Simulation summary

1. amorphous In-Ga-Zn oxide (In:Ga:Zn = 2:2:1), Zn atom (bonded to 4 O at 1.89 to 2.22 Å), defect-free, quenched sample 2: r2SCAN with semicore states (remark: such values missed their lab check; a learned potential made the glass) ⁶⁷Zn quadrupole coupling C_Q (eQV_zz/h) 24.8 MHz
2. one K atom on free-standing monolayer 1H-WS2 with a vacancy of one W and three of its S neighbours (cut from the upper face): rev-vdW-DF2 on r2SCAN+rVV10 geometries (remark: the same calculation in r2SCAN+rVV10 missed its lab check) depth of the deepest binding site below the free-atom energy (positive if bound) 2.61 eV, ETS (through-sheet penetration, free atom = 0) 0.71 eV, ΔE_min (ref. adatom on pristine sheet) -1.43 eV, transition-state energy for passing through the sheet, relative to an adatom on the pristine sheet 1.88 eV
3. CHNH(a) → CNH(a) + H(a) on CoSi2(110)-Co/Si: rev-vdW-DF2 (remark: not checked against measurements) energy of reaction with all species adsorbed separately 0.81 eV
4. a 4-layer stack of BN in Ab Ca Ac Ca stacking, sites lettered from the bottom, anions in capitals: rev-vdW-DF2 with spin-orbit coupling (remark: not checked against measurements) layer-projected weight of the conduction band minimum (CBM) on layer 1 from the bottom 13 %, layer-projected weight of the conduction band minimum (CBM) on layer 2 from the bottom 34 %, layer-projected weight of the conduction band minimum (CBM) on layer 3 from the bottom 40 %, layer-projected weight of the conduction band minimum (CBM) on layer 4 from the bottom 13 %
5. InGaZnO4 (P2/m), substitutional N impurity at the O site next to a vacancy on the O sublattice, with its cations ordered, in its lowest form at each charge: r²SCAN (remark: the pair may not be bound; its two charges lie on unlike sites or axes; not checked against measurements) (2+/+) CTL above the VBM 0.11 eV, pressure coefficient of the (+2/+1) charge transition level with respect to the valence band edge -19 meV/GPa, pressure coefficient of EC − ε(+2/+1) 39 meV/GPa
6. amorphous SiO2 surface with an OH density of 4.1 nm⁻², MoO2Cl2 adsorbed on a full inhibitor layer of trimethoxy(phenyl)silane (bound by SiPh(OMe)3 + H* → SiC8H11O2* + CH4O; 2.1 per nm²), less one molecule per cell,, 1.45 nm² cell: rev-vdW-DF2//r2SCAN+rVV10 (remark: not checked against measurements; one patch of a glass that a learned potential made; the reference layer relaxed to a lower form; the slab has a lower form) adsorption energy for molecular (undissociated) adsorption, negative if favourable -0.80 eV
7. Ca7Ni4Sn13 (P4/m), r2SCAN structure: r2SCAN+SOC G/A (ballistic) across (001) 0.354 ×10¹⁵ S/m², G/A (ballistic) across (100) 0.173 ×10¹⁵ S/m², G/A (ballistic) across (110) 0.171 ×10¹⁵ S/m², G/A (ballistic) across (101) 0.339 ×10¹⁵ S/m², G/A (ballistic) across (111) 0.326 ×10¹⁵ S/m²
8. gaseous NF3, name: nitrogen trifluoride: CCSD(T)//ωB97X-D3(BJ) (remark: not checked against measurements) adiabatic ionisation potential (AIP) 12.60 eV, EA (adiabatic, highly elongated anion geometry) 1.24 eV, vertical detachment energy of the anion (strongly elongated geometry) 3.51 eV
9. gaseous SeH(NCO)⁻, doublet, anion of: hydrido(isocyanato)selenium: ωB97X-D3(BJ) Se–H distance 1.460 angstrom, Se–N distance 2.576 angstrom, H-Se-N bond angle 79 °
10. bare C54-TiSi2(001), reaction Hf(NMe2)4 → Hf(NMe2)3* + NMe2* (Hf(NMe2)4 = tetrakis(dimethylamido)hafnium) at a full inhibitor layer of butylphosphonic acid (bound by BuPO3H2 → PC4H10O3* + H*; 3.8 per nm²), 1.57 nm² cell: r2SCAN+rVV10 (remark: not checked against measurements; other bonds change too; the slab has a lower form) ΔE, separated reactants → adsorbed products -1.44 eV
11. bixbyite-type Y2O3(111) prehydroxylated with 3.1 OH/nm² in bridge sites, after uptake of 3.1 HF/nm², 1.94 nm² cell: r2SCAN+rVV10 (remark: a rebuilt layer, which a real surface needn't reach) highest occupied energy level in the top half of the slab with respect to vacuum -5.21 eV, E_LUMO − E_vac for the upper half of the slab -1.02 eV
12. regular Al-O bond near the interface of Al2O3 on GaN(0001), 1.6 Å into the amorphous Al2O3 from interface 1, the Ga face, (0001), of GaN against Al2O3, total charge 0, reaction: among the atoms of Al-O + HF, a step that breaks O-Al, Al-O and O-Al and forms Ga-O, O-Al, O-Al, O-Al, Al-O and Al-F: r²SCAN (remark: one path at one site in one model; a more direct path may be much lower; not checked against measurements) Ea,fwd 0.97 eV, reverse barrier 1.18 eV
13. MoSi2 (I4/mmm), boron atoms randomly occupying silicon lattice sites, 12.2 per 100 lattice sites, or 18% of the Si sites: r2SCAN on PBEsol geometries approximate relative contribution of molybdenum to the PDOS at EF 93 %, approximate relative contribution of silicon to the PDOS at EF 5 %, approximate relative contribution of boron to the PDOS at EF 2 %
14. gas-phase dissociation SnMe2I2 → SnMe2I + I: CCSD(T)//ωB97X-D3(BJ) (remark: not checked against measurements) bond strength (BDE, 0 K) 2.79 eV
15. 5L MoS2 (AbA/CaC/AbA/CaC/AbA stacking), sites lettered from the bottom, anions in capitals: LDA (remark: not checked against measurements; the LDA lacks long-range dispersion) interlayer binding energy per unit area per interface 12.58 meV/Å^2
16. conversion of [Hf(OH)6]²⁻ and H2O2 to [Hf(O2)(OH)4(H2O)]²⁻ and H2O in the aqueous phase, ligand, in any protonation state: peroxide: DLPNO-CCSD(T)/CBS//B3LYP-D4 plus ωB97M-V/SMD solvation with no outer waters (remark: not checked against measurements, and ωB97M-V/SMD's mean absolute error on binding constants is 8.1 log units) log Keq at 25 °C 5.1
17. dissociative electron attachment to gas-phase GeHF3 yielding H⁻ and GeF3: CCSD(T)//ωB97X-D3(BJ) (remark: not checked against measurements) thermochemical reaction threshold ΔE(0 K) 3.00 eV
18. formation of [Sn(NH3)4]²⁺ from [Sn(NH3)3(H2O)2]²⁺ and NH3 with release of 2 H2O in aqueous solution: ωB97M-V/SMD//B3LYP-D4 with 12 explicit outer waters plus a DLPNO-CCSD(T) correction found without them (remark: the same calculation in ωB97M-V/SMD missed its lab check; the method's mean absolute error on like measurements is 2.3 log units) log stability constant (log₁₀ K) at 25 °C 1.1
19. amorphous Si3N4 with 4.3 NH2 and 4.3 NH per nm², reaction [C5H7O2]* + MoCp2H2 → H* + [C5H7O2]MoH(C5H5)2 (MoCp2H2 = bis(cyclopentadienyl)dihydridomolybdenum) at a full inhibitor layer of acetylacetone (enol) (bound by Hacac + NH2* → C5H7O2* + NH3; 3.4 per nm²), 1.16 nm² cell, gas at 10 Pa: transition-state theory on r2SCAN+rVV10 (remark: not checked against measurements; a structure isn't fully relaxed; from a constrained structure, not a true saddle; its edge-sharing tetrahedra may be unusually reactive; one patch of a glass that a learned potential made; the final products' energy is unknown; the slab has a lower form; with estimated vibrations) log₁₀ of the net reaction rate per surface site (s⁻¹) at 150 °C, side reactions ignored -69.4, log₁₀ of the net reaction rate per surface site (s⁻¹) at 250 °C, side reactions ignored -56.5, log₁₀ of the net reaction rate per surface site (s⁻¹) at 350 °C, side reactions ignored -47.7
20. isolated neutral Y–Te atom pair, lowest electronic state found, head-on collision, by centre-of-mass energy: scalar-relativistic ωB97M-V (remark: not checked against measurements) minimum approach distance at an energy of 1000 eV 0.702 angstrom, minimum approach distance at an energy of 3000 eV 0.4956 angstrom
21. reaction WH2(cyclo[CCHCHCHCH])(Cp)* → WH2(Cp)* + cyclo[CCHCHCHCH]* on W(110): rev-vdW-DF2 stretched W-C bond length in the TS geometry (bond breaking) 3.15 angstrom, modulus of the imaginary harmonic frequency of the transition structure on a rigid slab 80 cm^-1, q_Bader(ads) at the TS -1.45 e, zero-point energy contribution to the forward activation barrier -0.09 eV
22. OSG network (SiCOH) of composition Si22C22O33H66 with as many CH3 groups as silicon atoms, reaction Si-CH3 + H2 → Si-H + CH4 of one molecule with one Si-CH3 bond, at one 1.85 Å bond picked as typical, with the attacked Si bonded to 3 O and 1 C, and the leaving C to 3 H and 1 Si at angles of 110°, 111° and 112° to the bond: r2SCAN+rVV10 (remark: barely checked against measurements; the glass is a bond-switching model; other bonds change too; probably about 0.2 eV too low, to judge by coupled cluster on molecules) relative TS energy ΔETS (w.r.t. the gas-phase reactant and guest-free glass) 3.03 eV, transition-state energy above the molecule's lowest state beside the bond 3.01 eV
23. amorphous In-Ga-Zn oxide (In:Ga:Zn = 1:1:2), In atom (neighbours O at 2.15, 2.20, 2.20, 2.21, 2.22 and 2.54 Å; nearest metal Zn at 3.08 Å), defect-free, quenched sample 6: HSE06 ΔSCF on r2SCAN geometries (remark: not checked against measurements; a learned potential made the glass) In 3d chemical shift in binding energy, referenced to the average of all In sites in the defect-free film 0.17 eV
24. reactant complex of the gas-phase ligand exchange Al(CH3)2Cl + AlCl3 → Al(CH3)Cl2 + Al(CH3)Cl2, singlet: ωB97X-D3(BJ) entropy relative to the separated reactants at 298 K and 1 bar -173.1 J/(mol K), length of the additional Cl-Al bond between the two reactants 2.23 angstrom, MBO of the extra Cl–Al bond between the two reactants 0.76, total Hirshfeld charge of the reactant 1 fragment 0.08 e
25. dissociation of adsorbed CHCCHCCH into adsorbed CHCCHCC and H on Ru(0001): optB88-vdW//rev-vdW-DF2 (remark: not checked against measurements) energy of reaction with all species adsorbed separately 0.09 eV
26. amorphous 1:3:6 indium-gallium-zinc oxide, O atom (neighbours Ga at 1.91 Å (which has 4 O), Zn at 1.93 Å (4 O), Zn at 2.01 Å (4 O), Zn at 2.11 Å (4 O)), defect-free, quenched sample 4, 1 eV broadening, energy scale calibrated to ZnO's measured peak: LAK with a full core hole on r2SCAN geometries (remark: not checked against measurements; a learned potential made the glass) cross section at the 1st of 3 maxima in the O K-edge NEXAFS spectrum 1.13 Mb, O K-edge absorption cross section at the 2nd of 3 peaks 0.89 Mb, maximum cross-section of the 3rd of 3 peaks in the O K-edge absorption spectrum 0.50 Mb
27. zinc blende InP (F-43m), interstitial Ni, neutral, 1e20 defects/cm³: r2SCAN + T-matrix and Boltzmann transport (remark: this method missed its lab check) reduction in lattice thermal conductivity at 300 K 69 %, defect-induced thermal resistivity at 300 K 34 m K/kW
28. YNi2B2 (C2/c), r2SCAN structure, axes b < c < a: r2SCAN + Boltzmann transport with a constant relaxation time (remark: this method missed its lab check on Hall coefficients for a constant mean free path; so anisotropic that a polycrystal's value can lie far from the mean) ordinary RH at 295 K (low-field limit, directional average, negative if electron-like) 1.06 ×10⁻¹⁰ m³/C
29. single N atom on a pristine freestanding 1H-MoS2 monolayer, at the transition state for passing through: r2SCAN+rVV10 (remark: bonds of the sheet break open) sheet deformation energy 2.24 eV, total spin magnetic moment 1 Bohr magnetons
30. bare Cu(111) slab, reaction [C6H13S]* + HfCl4 → Cl* + [C6H13S]HfCl3 at a full inhibitor layer of hexanethiol (bound by HexSH → C6H13S* + ½ H2; 6.1 per nm²), 1.48 nm² cell, gas at 10 Pa: transition-state theory on optB88-vdW//r2SCAN+rVV10 (remark: not checked against measurements; from a constrained structure, not a true saddle; the final products' energy is unknown; with estimated vibrations) log₁₀ of the net reaction rate per surface site (s⁻¹) at 150 °C, side reactions ignored -40.9, log₁₀ of the net reaction rate per surface site (s⁻¹) at 250 °C, side reactions ignored -33.1, log₁₀ of the net reaction rate per surface site (s⁻¹) at 350 °C, side reactions ignored -27.7
31. scandium-doped HfO2, monoclinic P21/c polymorph, 12.5% cation-site substitution, 3.12% of O sites vacant as compensation, stress-free, one quasi-random Hf28Sc4O62 cell: r2SCAN+rVV10 Bader charge of Sc (average) 2.11 e, Bader charge of Hf (average) 2.71 e, Bader charge of O (average) -1.36 e
32. bare Ir(111) slab, reaction Ru(tmm)(CO)3 → C7H5O3Ru* + H* (by C-H scission; Ru(tmm)(CO)3 = tricarbonyl(trimethylenemethane)ruthenium), 1.02 nm² cell: r2SCAN+rVV10 dTS(C–H) of the bond cleaved in the reaction 1.41 angstrom, lower bound on the imaginary frequency along the reaction coordinate at the transition state 585 cm^-1, ΔE_ZPE of the transition state with respect to the isolated reactants -0.19 eV